Simulation summary

Zn$_{24}$Cr$_{7}$UN$_{32}$ [Cm, #8] was studied in DFT-r2SCAN, where its total magnetic moment per atom equals 0.00 μB per atom. Al$_{4}$SiC$_{4}$ [Pnnm, #58] was studied in DFT-r2SCAN, where its total magnetic moment per atom equals 0.00 μB per atom. inverse perovskite La$_{3}$InO was studied in r2SCAN+rVV10, where its total magnetic moment per atom equals 0.00 μB per atom. NiW$_{4}$S$_{8}$ [P6$_{3}$mc, #186] was studied in r2SCANh, where its total magnetic moment per atom equals 0.00 μB per atom. pyrochlore Sm$_{2}$Ti$_{2}$O$_{7}$ was studied in DFT-r2SCAN (remark: 4f moments left out), where its total magnetic moment per atom equals 0.00 μB per atom. Ag$_{15}$Ge$_{2}$P$_{15}$N$_{32}$ [P1, #1] was studied in DFT-HSE06, where its total magnetic moment per atom equals 0.00 μB per atom. Within r2SCAN+rVV10, BaCuInS3 [Cmcm] is found to have a total magnetic moment per atom of 0.00 μB per atom. La$_{2}$Ni$_{2}$In [Cmmm, #65] was studied in DFT-r2SCAN, where its total magnetic moment per atom equals 0.00 μB per atom. BaSr4O5 [P-3m1] was studied in DFT-r2SCAN, where its total magnetic moment per atom equals 0.00 μB per atom. Ba5Sr2O5(O2)2 [I4/mmm] was studied in HSEsol, where its total magnetic moment per atom equals 0.00 μB per atom. Within DFT-r2SCAN, PtSn4 [Ccce] is found to have a total magnetic moment per atom of 0.00 μB per atom. Within DFT-r2SCAN, Ru2PtGa4 [Amm2] (remark: the magnetic order is undecided) is found to have a total magnetic moment per atom of 0.03 μB per atom.